DFT results

## monoclinic ordered Sc₁.₅Al₁.₅NO₃ in C2/m, manganese on the scandium site (4-fold site), 1-in-6 replacement
r2SCAN+rVV10 results
total magnetization of the cell: 4 μB
maximum spin magnetic moment on a single atom: 3.416 μB

## ScIn2AlO6 in C2/m, As substituting for O (3-fold site), 1 in 24
TM results
total magnetization of the cell: 1 μB
maximum spin magnetic moment on a single atom: 0.283 μB

## rhombohedral ordered Cs₀.₅Na₀.₅PbBr₃ in R3, neutral sodium interstitial, calculated in a cell of 30 atoms
mBEEF results
remark: doubtful: the moment doesn't fit the electron count, so bands are partly filled on this k-mesh
total magnetization of the cell: 0.787 μB
maximum spin magnetic moment on a single atom: 0.089 μB

## hexagonal cesium nickel tribromide in P6₃/mmc, neutral hydrogen interstitial defect, calculated in a cell of 30 atoms
DFT-LDA results
total magnetization of the cell: 11 μB
maximum spin magnetic moment on a single atom: 1.323 μB